Simulation summary

Formula  Space group  Method  Result
Fr$_2$MgFeC$_6$N$_6$  Fm$\bar{3}$m  r²SCAN shifted to the HSE06 gap  direct-transition absorption onset at α = 10 × 10⁴ cm⁻¹ 6.17 eV; α at 589 nm (direct transitions only) 0.00 per μm; ideal solar cell efficiency for a 0.5 μm thick absorber with direct absorption only 0.0 %
Rb$_2$SiCl$_6$  Fm$\bar{3}$m  r²SCAN+rVV10 shifted to the HSE06 gap  direct-transition absorption onset at α = 10 × 10⁴ cm⁻¹ 8.05 eV; α at 589 nm (direct transitions only) 0.00 per μm; ideal solar cell efficiency for a 0.5 μm thick absorber with direct absorption only 0.0 %
ZrNiF$_6$  Fm$\bar{3}$m  r²SCAN+U shifted to the HSE06 gap  direct-transition absorption onset at α = 10 × 10⁴ cm⁻¹ 7.24 eV; α at 589 nm (direct transitions only) 0.00 per μm; ideal solar cell efficiency for a 0.5 μm thick absorber with direct absorption only 0.0 %
Sn$_2$Nd$_2$O$_7$  Fd$\bar{3}$m  r²SCAN shifted to the HSE06 gap  direct-transition absorption onset at α = 10 × 10⁴ cm⁻¹ 5.74 eV; α at 589 nm (direct transitions only) 0.00 per μm; ideal solar cell efficiency for a 0.5 μm thick absorber with direct absorption only 0.0 %
Eu2ScSbO6  Fm-3m  r²SCAN shifted to the HSE06 gap  direct-transition absorption onset at α = 10 × 10⁴ cm⁻¹ 3.61 eV; α at 589 nm (direct transitions only) 0.00 per μm; ideal solar cell efficiency for a 0.5 μm thick absorber with direct absorption only 2.5 %
NpPrRb$_2$O$_6$  Fm$\bar{3}$m  r²SCAN shifted to the HSE06 gap  direct-transition absorption onset at α = 10 × 10⁴ cm⁻¹ 4.09 eV; α at 589 nm (direct transitions only) 0.00 per μm; ideal solar cell efficiency for a 0.5 μm thick absorber with direct absorption only 0.3 %
Cd3BeS4  P-43m  r²SCAN shifted to the HSE06 gap  direct-transition absorption onset at α = 10 × 10⁴ cm⁻¹ 3.78 eV; α at 589 nm (direct transitions only) 0.00 per μm; ideal solar cell efficiency for a 0.5 μm thick absorber with direct absorption only 7.4 %
MgTl$_6$Cl$_8$  Fm$\bar{3}$m  r²SCAN+rVV10 shifted to the HSE06 gap  direct-transition absorption onset at α = 10 × 10⁴ cm⁻¹ 4.14 eV; α at 589 nm (direct transitions only) 0.00 per μm; ideal solar cell efficiency for a 0.5 μm thick absorber with direct absorption only 1.5 %
Au$_3$Co$_4$YO$_{12}$  Im$\bar{3}$  r²SCAN+U shifted to the HSE06 gap  direct-transition absorption onset at α = 10 × 10⁴ cm⁻¹ 3.48 eV; α at 589 nm (direct transitions only) 0.00 per μm; ideal solar cell efficiency for a 0.5 μm thick absorber with direct absorption only 5.3 %
CsRbBrCl  F-43m  r²SCAN+rVV10 shifted to the HSE06 gap  direct-transition absorption onset at α = 10 × 10⁴ cm⁻¹ 6.65 eV; α at 589 nm (direct transitions only) 0.00 per μm; ideal solar cell efficiency for a 0.5 μm thick absorber with direct absorption only 0.0 %
LaAu3Sc4O12  Im-3  r²SCAN shifted to the HSE06 gap  direct-transition absorption onset at α = 10 × 10⁴ cm⁻¹ 3.91 eV; α at 589 nm (direct transitions only) 0.00 per μm; ideal solar cell efficiency for a 0.5 μm thick absorber with direct absorption only 0.7 %
PuPtBr$_6$  C2/m  r²SCAN+rVV10 shifted to the HSE06 gap  direct-transition absorption onset at α = 10 × 10⁴ cm⁻¹ 1.18 eV; ideal solar cell efficiency for a 0.5 μm thick absorber with direct absorption only 32.2 %
elpasolite Cs2NaLuCl6  Fm-3m  r²SCAN+rVV10 shifted to the HSE06 gap  direct-transition absorption onset at α = 10 × 10⁴ cm⁻¹ 7.16 eV; α at 589 nm (direct transitions only) 0.00 per μm; ideal solar cell efficiency for a 0.5 μm thick absorber with direct absorption only 0.0 %
FeCl$_2$F$_2$  Cmmm  r²SCAN+U+rVV10 shifted to the HSE06 gap  direct-transition absorption onset at α = 10 × 10⁴ cm⁻¹ 1.82 eV; ideal solar cell efficiency for a 0.5 μm thick absorber with direct absorption only 26.1 %
Fr2NaAcF6  Fm-3m  r²SCAN shifted to the HSE06 gap  direct-transition absorption onset at α = 10 × 10⁴ cm⁻¹ 8.99 eV; α at 589 nm (direct transitions only) 0.00 per μm; ideal solar cell efficiency for a 0.5 μm thick absorber with direct absorption only 0.0 %
KMnP$_2$O$_8$  P$\bar{1}$  r²SCAN+U shifted to the HSE06 gap  direct-transition absorption onset at α = 10 × 10⁴ cm⁻¹ 1.24 eV; ideal solar cell efficiency for a 0.5 μm thick absorber with direct absorption only 28.9 %
NiC$_8$H$_{12}$S$_4$  P$\bar{1}$  r²SCAN+rVV10 shifted to the HSE06 gap  direct-transition absorption onset at α = 10 × 10⁴ cm⁻¹ 0.94 eV; ideal solar cell efficiency for a 0.5 μm thick absorber with direct absorption only 19.6 %
arsenolite (As$_4$O$_6$)  -  r²SCAN+rVV10 shifted to the HSE06 gap  direct-transition absorption onset at α = 10 × 10⁴ cm⁻¹ 5.61 eV; α at 589 nm (direct transitions only) 0.00 per μm; ideal solar cell efficiency for a 0.5 μm thick absorber with direct absorption only 0.0 %
CuHfF6  Fm-3m  r²SCAN shifted to the HSE06 gap  direct-transition absorption onset at α = 10 × 10⁴ cm⁻¹ 4.63 eV; α at 589 nm (direct transitions only) 0.00 per μm; ideal solar cell efficiency for a 0.5 μm thick absorber with direct absorption only 0.0 %
CaSnF6  Fm-3m  r²SCAN shifted to the HSE06 gap  direct-transition absorption onset at α = 10 × 10⁴ cm⁻¹ 8.91 eV; α at 589 nm (direct transitions only) 0.00 per μm; ideal solar cell efficiency for a 0.5 μm thick absorber with direct absorption only 0.0 %
PtCsO$_2$  Cmcm  r²SCAN+rVV10 shifted to the HSE06 gap  direct-transition absorption onset at α = 10 × 10⁴ cm⁻¹ 1.65 eV; ideal solar cell efficiency for a 0.5 μm thick absorber with direct absorption only 29.6 %
cubic AlNdO$_3$  -  r²SCAN shifted to the HSE06 gap  direct-transition absorption onset at α = 10 × 10⁴ cm⁻¹ 6.20 eV; α at 589 nm (direct transitions only) 0.00 per μm; ideal solar cell efficiency for a 0.5 μm thick absorber with direct absorption only 0.0 %
LiCa2MnH6  Fm-3m  r²SCAN shifted to the HSE06 gap  direct-transition absorption onset at α = 10 × 10⁴ cm⁻¹ 4.35 eV; α at 589 nm (direct transitions only) 0.00 per μm; ideal solar cell efficiency for a 0.5 μm thick absorber with direct absorption only 0.3 %
pyrochlore Tc$_2$Dy$_2$O$_7$  -  r²SCAN shifted to the HSE06 gap  direct-transition absorption onset at α = 10 × 10⁴ cm⁻¹ 3.40 eV; α at 589 nm (direct transitions only) 0.00 per μm; ideal solar cell efficiency for a 0.5 μm thick absorber with direct absorption only 4.1 %
AgGdFr$_2$Cl$_6$  Fm$\bar{3}$m  r²SCAN+rVV10 shifted to the HSE06 gap  direct-transition absorption onset at α = 10 × 10⁴ cm⁻¹ 7.05 eV; α at 589 nm (direct transitions only) 0.00 per μm; ideal solar cell efficiency for a 0.5 μm thick absorber with direct absorption only 0.0 %
SnCsBO$_3$  P2$_1$3  r²SCAN shifted to the HSE06 gap  direct-transition absorption onset at α = 10 × 10⁴ cm⁻¹ 4.62 eV; α at 589 nm (direct transitions only) 0.00 per μm; ideal solar cell efficiency for a 0.5 μm thick absorber with direct absorption only 0.0 %
MoLiFrO$_4$  F$\bar{4}$3m  r²SCAN+U shifted to the HSE06 gap  direct-transition absorption onset at α = 10 × 10⁴ cm⁻¹ 6.01 eV; α at 589 nm (direct transitions only) 0.00 per μm; ideal solar cell efficiency for a 0.5 μm thick absorber with direct absorption only 0.0 %
C$_{19}$H$_{20}$INO$_3$  P1  r²SCAN+rVV10 shifted to the HSE06 gap  direct-transition absorption onset at α = 10 × 10⁴ cm⁻¹ 2.03 eV; ideal solar cell efficiency for a 0.5 μm thick absorber with direct absorption only 22.6 %
RbAgRhF6  P312  r²SCAN shifted to the HSE06 gap  direct-transition absorption onset at α = 10 × 10⁴ cm⁻¹ 1.51 eV; α at 589 nm (direct transitions only) 24 per μm; ideal solar cell efficiency for a 0.5 μm thick absorber with direct absorption only 21.3 %
CeB$_3$H$_{12}$  Fm$\bar{3}$c  r²SCAN shifted to the HSE06 gap  direct-transition absorption onset at α = 10 × 10⁴ cm⁻¹ 7.56 eV; α at 589 nm (direct transitions only) 0.00 per μm; ideal solar cell efficiency for a 0.5 μm thick absorber with direct absorption only 0.0 %
FeSr$_2$AsO$_6$  Fm$\bar{3}$m  r²SCAN+U shifted to the HSE06 gap  direct-transition absorption onset at α = 10 × 10⁴ cm⁻¹ 3.90 eV; α at 589 nm (direct transitions only) 0.00 per μm; ideal solar cell efficiency for a 0.5 μm thick absorber with direct absorption only 1.4 %
cubic double perovskite TaYbBa$_2$O$_6$  -  r²SCAN shifted to the HSE06 gap  direct-transition absorption onset at α = 10 × 10⁴ cm⁻¹ 5.10 eV; α at 589 nm (direct transitions only) 0.00 per μm; ideal solar cell efficiency for a 0.5 μm thick absorber with direct absorption only 0.0 %